Calculated properties

Calculations on ZrMoCSi [R3m, no. 160] with r2SCAN meta-GGA yield a near-Fermi-level density of states (DOS, window half-width ≈ 0.2 eV) of 0.299 states/eV per atom and a Fermi velocity averaged over the Fermi surface of 2.996 10⁵ m/s. With r2SCAN meta-GGA, we obtain for Sr2In2SnPb [P3m1] a near-Fermi-level density of states (DOS, window half-width ≈ 0.2 eV) of 0.270 states/eV per atom. With SCAN, we obtain for the indium lead silicide InPbSi [P6_3/mmc, no. 194] (under 1 GPa pressure) a near-Fermi-level density of states (DOS, window half-width ≈ 0.2 eV) of 0.406 states/eV per atom. With DFT (PBEsol), we obtain for InAlNSb [P3m1, no. 156] ([11-20]–[1-100] shear strain: +4.5%) a near-Fermi-level density of states (DOS, window half-width ≈ 0.2 eV) of 0.238 states/eV per atom and a shear component of the stress tensor of 0.777 GPa. With DFT-LDA, we obtain for an isolated sheet of GaSbTe3 a near-Fermi-level density of states (DOS, window half-width ≈ 0.2 eV) of 0.399 states/eV per atom. With DFT (PBE), we obtain for Mo [Im-3m] (at 2 GPa) a near-Fermi-level density of states (DOS, window half-width ≈ 0.2 eV) of 0.622 states/eV per atom and a Fermi velocity averaged over the Fermi surface of 7.910 10⁵ m/s. With DFT (PBEsol), we obtain for an isolated sheet of niobium molybdenum selenide NbMoSe4 (-0.8% equibiaxial in-plane strain) a near-Fermi-level density of states (DOS, window half-width ≈ 0.2 eV) of 0.702 states/eV per atom, an energy relative to the unstrained structure of 1.753 meV/atom and an avg. in-plane σ_2D (tension > 0) of -0.952 N/m. With DFT-LDA, we obtain for the lanthanum neodymium hydride LaNdH6 [R-3m, no. 166] (+0.75% equibiaxial strain in (0001)) a near-Fermi-level density of states (DOS, window half-width ≈ 0.2 eV) of 0.778 states/eV per atom, a spin polarization around the Fermi energy of 96.99 %, a largest single-site spin moment (m_max) of 2.948 μB, an energy relative to the unstrained structure of 0.635 meV/atom and an average in-plane stress (tensile positive) of 1.682 GPa. Calculations on the indium gold antimonide In2Au3Sb5 [R3m, no. 160] with DFT (PBE) yield a near-Fermi-level density of states (DOS, window half-width ≈ 0.2 eV) of 0.635 states/eV per atom. With DFT (PBE), we obtain for TaVRh2 intermetallic [P4/mmm, no. 123] a near-Fermi-level density of states (DOS, window half-width ≈ 0.2 eV) of 0.924 states/eV per atom and a Fermi velocity averaged over the Fermi surface of 3.940 10⁵ m/s. With DFT (PBE), we obtain for Co3NiSn4 [R3] a near-Fermi-level density of states (DOS, window half-width ≈ 0.2 eV) of 0.486 states/eV per atom. With PBE+D3(BJ), we obtain for AlSn intermetallic [C2/m, no. 12] a near-Fermi-level density of states (DOS, window half-width ≈ 0.2 eV) of 0.511 states/eV per atom. With DFT (PBE), we obtain for SiPb [Pm-3m] a near-Fermi-level density of states (DOS, window half-width ≈ 0.2 eV) of 0.589 states/eV per atom. Calculations on the hafnium scandium nitride Hf3ScN4 [Pm-3m, no. 221] with LAK yield a near-Fermi-level density of states (DOS, window half-width ≈ 0.2 eV) of 0.245 states/eV per atom. With WC, we obtain for CoFe [Pm-3m] (+2% uniaxial strain along [111]) a near-Fermi-level density of states (DOS, window half-width ≈ 0.2 eV) of 0.746 states/eV per atom, a spin polarization around the Fermi energy of -62.29 % and a largest single-site spin moment (m_max) of 2.730 μB. Experimentally, unstrained CoFe (Pm-3m) has an ordered moment of 2.9 μB (for Fe). With r2SCAN meta-GGA, we obtain for Ga2Al2N3Sb [Pm, no. 6] (-2.25% biaxial strain in (001), no Poisson relaxation) a near-Fermi-level density of states (DOS, window half-width ≈ 0.2 eV) of 0.083 states/eV per atom. Calculations on ordered NiSi0.25Ge0.75 [Pm, no. 6] ([001]–[010] shear strain: +3.6%) with r²SCAN+rVV10 yield a near-Fermi-level density of states (DOS, window half-width ≈ 0.2 eV) of 0.280 states/eV per atom. With DFT (PBEsol), we obtain for the lanthanum manganese iron germanide LaMnFeGe2 [I-4m2, no. 119] (+4.5% [110] uniaxial strain) a near-Fermi-level density of states (DOS, window half-width ≈ 0.2 eV) of 1.173 states/eV per atom, a spin polarization around the Fermi energy of -20.05 % and a largest single-site spin moment (m_max) of 2.807 μB. With LAK, we obtain for Ag3Cu3Sn2 intermetallic [P-6m2, no. 187] a near-Fermi-level density of states (DOS, window half-width ≈ 0.2 eV) of 0.248 states/eV per atom. Calculations on the strontium titanium ruthenium oxide Sr2TiRuO6 [I4/m, no. 87] (+1.6% equibiaxial strain in (001)) with LAK yield a near-Fermi-level density of states (DOS, window half-width ≈ 0.2 eV) of 0.210 states/eV per atom, a spin polarization around the Fermi energy of -100 % and a largest single-site spin moment (m_max) of 1.490 μB. With vdW-DF2, we obtain for VSi3C4 [P3m1, no. 156] (constrained to the NbSi3C4 lattice) a near-Fermi-level density of states (DOS, window half-width ≈ 0.2 eV) of 0.207 states/eV per atom, a spin polarization around the Fermi energy of 20.61 % and a largest single-site spin moment (m_max) of 0.846 μB. With DFT (PBEsol), we obtain for ordered In0.5Ga0.5N [P4/mmm, no. 123] (under 10 GPa pressure) (remark: doubtful) a near-Fermi-level density of states (DOS, window half-width ≈ 0.2 eV) of 0.086 states/eV per atom. Calculations on IrCuAl2 [P4/mmm] (-3% biaxial strain in the (100) plane, other dimensions held) with r2SCAN meta-GGA yield a near-Fermi-level density of states (DOS, window half-width ≈ 0.2 eV) of 0.259 states/eV per atom. With DFT (PBEsol), we obtain for AlB4N3As2 [Cm] (on the lattice of AlB4N3P2) a near-Fermi-level density of states (DOS, window half-width ≈ 0.2 eV) of 0.184 states/eV per atom.